{"formula": "BiSbTe3", "sg": "R3m", "xc": "LDA", "shear modulus (VRH average) [GPa]": 27.81, "VRH-averaged elastic modulus E [GPa]": 69.59, "c11 [GPa]": 88.72, "c12 [GPa]": 22.49, "c13 [GPa]": 34.53, "c33 [GPa]": 61.19}
{"formula": "SnS", "sg": "Pnma, No. 62", "case": "biaxial ε_∥ = -0.8%, (010) plane", "xc": "PBEsol", "E_strain [meV atom⁻¹]": 0.659, "average in-plane stress (tensile positive) [GPa]": -0.525}